Computed values

[DFT (LDA)] wurtzite Al0.75Sc0.25N with Hf on 12.5% of the cation sites and compensating vacancies on 4.17% of the cation sites, stress-free, one quasi-random Al28Sc12Hf6N48 cell: longitudinal bulk acoustic wave velocity along the c axis, open circuit = 7.31 km s⁻¹
[DFT (r2SCAN)] InGaZnO4 (R3m) with Ti on 6.25% of the Ga sites (7.7×10²⁰ cm⁻³), crystal with Ga and Zn in separate layers, periodic array of neutral dopants, at the undoped r2SCAN lattice, no spin-orbit coupling (remark: not checked against measurements): mean energy of the lowest Ti d level in the conduction band (above the valence band edge) = 3.28 eV, bottom of the lowest Ti d level in the conduction band (above the valence band edge) = 3.25 eV, top of the lowest Ti d level in the conduction band (above the valence band edge) = 3.40 eV, filling of the lowest Ti d level in the conduction band = 0.0 %, share on Ti of the lowest Ti d level in the conduction band = 74 %
[PBEsol ΔSCF on r²SCAN+rVV10 geometries] a-HfO2 with OH coverage of 6.7 nm⁻², surface O atom (bonded to Hf, and to Si of the adsorbate; accepting an H bond from O; 0.1 Å above the adsorbate-free surface's top heavy atom) beside reacted Si(nPr)Cl3 (split into C3H7Cl2Si (on O) and Cl (on Hf)), at a coverage of 0.84/nm² (remark: its lab check passed, but had no case like this; one small patch, and a learned potential made the glass; other products may be lower): O 1s core ionization energy (relative to the vacuum level of the surface with no adsorbate, calibrated using one experimental peak) = 535.84 eV, O 1s CLS relative to the substrate component = 1.32 eV
[r²SCAN+rVV10] lanthanum-doped Hf0.5Zr0.5O2 in the polar Pca2_1 phase, La on 6.25% of cation sites with compensating V_O on 1.56% of O sites, film orientation (111), biaxial strain +1%, one Hf15Zr15La2O63 SQS, switching path: uniform, polar ↔ spacer layer swap: saddle-point volume per cation site = 34.44 Å3, computed band gap (at the transition state) = 4.01 eV
[B3LYP-D4/C-PCM with 12 explicit outer waters] aqueous [Co(HO2)(H2O2)(O2)(H2O)3], octahedral, quintet, ligand bound by 2 O and 1 OH, protonated at O ×2 and coordinated O; ligand, in any protonation state: peroxide (remark: a ligand is largely a radical, so the oxidation state is only formal): mean Co–O_ligand bond distance = 2.037 Å, mean bond length from Co to the ligand's OH = 2.327 Å, average Co–O distance to the coordinated water molecules = 2.156 Å, hydrogen-bond number NHB (donor: solute, acceptor: outer waters) = 6, number of H-bonds accepted by the solute from the outer waters = 6
[hybrid DFT (HSE06)] cuprite cuprous oxide, antimony on the copper site (Sb(Cu)) (remark: spin-orbit coupling matters here, and is left out): charge-state transition level (1+/0) referenced to the VBM = 0.62 eV, charge-state transition level (1+/0) under the CBM = 1.41 eV, charge-state transition level (0/1-) referenced to the VBM = 1.75 eV, charge-state transition level (0/1-) under the CBM = 0.28 eV
[DFT (r2SCAN)] a-GaZnO (Ga:Zn = 5:1), Ga atom (bonded to 5 O; 2.50 Å from the defect) at an O vacancy holding two H (charge +2; as one H on metal and a hydroxyl; the missing O was bonded to 3 Ga; nearest metals Ga at 1.8 Å, Ga at 1.9 Å, Ga at 2.2 Å, Ga at 3.4 Å and Ga at 3.7 Å) (remark: not checked against measurements; a learned potential made the glass; without the cell's charged background, about 0.2 eV higher per unit of positive charge; with the core hole its sign may differ): initial-state Ga 1s core-level binding energy shift relative to the Ga average in the defect-free film = -0.37 eV, defect-induced initial-state shift in the Ga 1s binding energy of the same atom = 0.48 eV
[r²SCAN+rVV10] vacancy of Hf beside a vacancy of S in free-standing monolayer 1T-HfS2: stable charge state at midgap Fermi level = 0.00 e
[hybrid DFT (HSE06)] aluminum- and cerium-doped Pca2_1 ZrO2 with the two dopants on 6.25% and 3.12% of the cation sites respectively and 1.56% of the O sites vacant for charge compensation, fully relaxed, one Zr29Al2CeO63 special quasirandom structure (SQS), single-domain, x_1 along the long axis and x_3 along P, with P referenced to fluorite (remark: not checked against measurements): stiffness matrix element C11 = 306 GPa, stiffness matrix element C22 = 389 GPa, stiffness matrix element C33 = 384 GPa, stiffness matrix element C23 = 132 GPa, stiffness matrix element C13 = 96 GPa, stiffness matrix element C12 = 124 GPa
[DFT-PBEsol] monoclinic (P21/c) Hf0.5Zr0.5O2 with Be on 3.12% of the cation sites and compensating vacancies on 1.56% of the O sites, clamped to the polar phase's (111) plane at 0% biaxial strain, in its own lowest orientation, one quasi-random Zr16Hf15BeO63 cell (remark: not checked against measurements; the monoclinic phase is strongly distorted): shortest cell edge in the pseudocubic setting = 5.078 Å, pseudocubic lattice parameter bpc, with apc ≤ bpc ≤ cpc = 5.164 Å, largest pseudocubic lattice parameter = 5.375 Å
[RPBE//rev-vdW-DF2] the reaction Ta(N(CH3)2)5* → Ta(CH3NCH2)(N(CH3)2)4* + H* on Si-terminated TaSi2(10-12) (remark: this method puts whole depositions too far uphill): ΔrE for separately adsorbed species = 0.56 eV
[r²SCAN+rVV10] freestanding Hf0.5Zr0.5O2 membrane with (001) faces and 8 cation layers, derived from the monoclinic P21/c polymorph, alternating Hf and Zr planes, 2 O per surface per 27 Å² cell replaced by 2 F each (remark: not checked against measurements): layer-averaged bond length for cation layer 1 (layer 1 at the face with the higher vacuum level) = 2.081 Å, layer-averaged bond length for cation layer 2 (layer 1 at the face with the higher vacuum level) = 2.137 Å, layer-averaged bond length for cation layer 3 (layer 1 at the face with the higher vacuum level) = 2.134 Å, layer-averaged bond length for cation layer 4 (layer 1 at the face with the higher vacuum level) = 2.134 Å, layer-averaged bond length for cation layer 5 (layer 1 at the face with the higher vacuum level) = 2.135 Å, layer-averaged bond length for cation layer 6 (layer 1 at the face with the higher vacuum level) = 2.135 Å
[transition-state theory on optB88-vdW//r²SCAN+rVV10] clean Cu(111), reaction HfCl4 → HfCl3* + Cl* at a full inhibitor layer of acetylacetone (enol) (bound by Hacac → C5H7O2* + ½ H2; 2.7 per nm²), less one molecule per cell,, surface cell area 1.48 nm², p = 10 Pa (remark: not checked against measurements; its electronic state is in doubt; with estimated vibrations): Arrhenius activation energy of the surface reaction starting from the adsorbed state at 250 °C = 1.05 eV, base-10 logarithm of the unimolecular rate constant from the adsorbed state in s⁻¹ at 250 °C = 3.0, log₁₀ of the forward reaction rate per surface site (s⁻¹) at 250 °C, back reaction ignored = 3.0
[rev-vdW-DF2] dissociation step *Mo(CO)2 → *Mo(CO) + *CO on N/Mo(110) with 10.7 N atoms per nm² already on the surface, supercell area of 1.12 nm² (remark: this method missed its lab check on clean surfaces' barriers; the layer has a lower arrangement that the search missed; the barrier may be too high, as the path starts above the reactants' lowest state; the surface itself rearranges; the layer rearranges into a higher form than its reference, and a lower one may exist; the clean surface's value is doubtful): transition-state energy relative to that on the clean surface, both referenced to the gas phase = 2.42 eV
[r²SCAN+rVV10] cation-anion co-doped bulk AlN in the graphite-like hexagonal phase (sheets held planar, Be replacing 8.33% of cations and O replacing 8.33% of anions), no applied stress, one SQS realization with cell contents Al44Be4N44O4 (remark: not checked against measurements): energy relative to the wurtzite phase = 219.6 meV per formula unit
[transition-state theory on r²SCAN+rVV10] amorphous SiO2 with 4.1×10¹⁴ OH/cm², reaction O-H* + Ru(EtCp)2 → O-Ru(EtCp)* + EtCpH (Ru(EtCp)2 = bis(ethylcyclopentadienyl)ruthenium) at a full inhibitor layer of butyl(dimethylamino)dimethylsilane (bound by SiMe2(nBu)(NMe2) + H* → SiC6H15* + C2H7N; 2.1 per nm²), less one molecule per cell,, surface cell area 1.45 nm², p = 10 Pa (remark: not checked against measurements; an unconfirmed saddle; one patch of a glass that a learned potential made; the separated products may be too high; the slab has a lower form; with estimated vibrations): base-10 logarithm of the per-site net rate in s⁻¹ at 150 °C, assuming no competing reactions = -19.8, base-10 logarithm of the per-site net rate in s⁻¹ at 250 °C, assuming no competing reactions = -15.7, base-10 logarithm of the per-site net rate in s⁻¹ at 350 °C, assuming no competing reactions = -13.0